Formula & Space group & Case & Functional & Remark & Result \\
\hline
reaction Ir(C2H4)2(acac)* + O* → Ir(CH3C(O)CHC(CH2)O)(C2H4)2* + OH* on Ir(100) & - & acac: acetylacetonate & optB88-vdW//rev-vdW-DF2 & this method puts whole depositions too far uphill; a bond is so stretched that an adsorbate may be little more than its pieces & ΔE$_{rxn}$ (species adsorbed separately) -0.84 eV \\
rutile GeO$_2$ & P4$_2$/mnm, no. 136 & point defect Al$_{i}$, direction-averaged, defect charge +3, carrier-phonon scattering not included & r2SCAN + T-matrix and Boltzmann transport & this method missed its lab check on dopants that give free carriers; the defect's scattering is probably a little low & defect density required to reduce the lattice thermal conductivity by 10% at 300 K 1e+19 cm^-3; defect density required to reduce the lattice thermal conductivity by 50% at 300 K 1.6e+20 cm^-3 \\
amorphous In-Ga-Zn-O (In:Ga:Zn = 2:1:2) & - & 10 O atoms (those within 4 Å of the defect) at interstitial H (charge -1; as H on metal; nearest metals Zn at 1.7 Å, Zn at 1.8 Å, In at 3.0 Å, Ga at 3.0 Å and In at 3.2 Å) & DFT-r2SCAN & not checked against measurements; a learned potential made the glass; usually not the lowest form at this charge; without the cell's charged background, about 0.2 eV higher per unit of positive charge & average initial-state O 1s core-level binding energy shift relative to the same atoms in the defect-free structure -0.03 eV \\
Ni & Fm$\bar{3}$m, no. 225 & free-standing [100] nanowire (d = 0.59 nm), 9 atoms/cell & DFT-PBEsol & - & maximum atomic magnetic moment 0.81 μB; algebraically smallest magnetic moment on any atom (largest moment defined as positive) 0.70 μB; summed site magnetic moments Σm_i per 9-atom cell 6.82 μB \\